Formula  Case  Theory  Remark  Thermochemical threshold energy at 0 K [eV]
dissociative electron ionisation of an isolated WO2H2 molecule into W(O)H2⁺, atomic oxygen and 2 outgoing electrons  -  CCSD(T)//ωB97X-D3(BJ)  not checked against measurements; some of this molecule's thresholds have a large triples correction  15.83
the gas-phase dissociative ionization e⁻ + Ga(CH2SiMe3)Cl2 → GaCl2⁺ + CH2SiMe3 + 2 e⁻  -  r2SCAN-D4//ωB97X-D3(BJ)  not checked against measurements  11.33
the gas-phase dissociative ionization e⁻ + AlMe2(iPr) → AlMe(iPr) + CH3⁺ + 2 e⁻  -  CCSD(T)//ωB97X-D3(BJ)  not checked against measurements  13.33
dissociative electron attachment to gas-phase CHClBr2 yielding H⁻ and CClBr2  -  B2GP-PLYP-D3(BJ)//ωB97X-D3(BJ)  not checked against measurements  3.36
the gas-phase ion-pair formation e⁻ + AsHMe2 → AsMe2⁺ + H⁻ + e⁻  -  B2GP-PLYP-D3(BJ)//ωB97X-D3(BJ)  not checked against measurements  10.29
gas-phase dissociative ionization e⁻ + SbH2(NEtMe) → SbH(NEtMe)⁺ + H + 2 e⁻  -  CCSD(T)//ωB97X-D3(BJ)  not checked against measurements  9.20
dissociative electron ionisation of an isolated InCl(NH2)2 molecule into In(NH2)2⁺, atomic chlorine and 2 outgoing electrons  -  PBE0-D3(BJ)//ωB97X-D3(BJ)  not checked against measurements  10.64
gas-phase ion-pair formation e⁻ + mmp → CH3OCH2C(CH3)2⁺ + O⁻ + e⁻  parent molecule: 1-methoxy-2-methyl-2-propoxyl radical  B2GP-PLYP-D3(BJ)//ωB97X-D3(BJ)  not checked against measurements  9.06
the gas-phase dissociative electron attachment e⁻ + Ni(CO)3(CNMe) → Ni(CO)2(CNMe)⁻ + CO  CNMe: methyl isocyanide  PBE0-D3(BJ)//ωB97X-D3(BJ)  not checked against measurements  0.43
gas-phase dissociative ionization e⁻ + MoCl(OEt) → Mo(OEt)⁺ + Cl + 2 e⁻  -  CCSD(T)//ωB97X-D3(BJ)  not checked against measurements  11.33
gas-phase dissociative ionization e⁻ + CoCl2(tmeda) → CoCl2 + tmeda⁺ + 2 e⁻  tmeda: tetramethylethylenediamine  r2SCAN-D4//ωB97X-D3(BJ)  not checked against measurements  8.83
gas-phase dissociative ionization e⁻ + BH2(OtBu) → BH2⁺ + OtBu + 2 e⁻  -  PBE0-D3(BJ)//ωB97X-D3(BJ)  not checked against measurements  14.26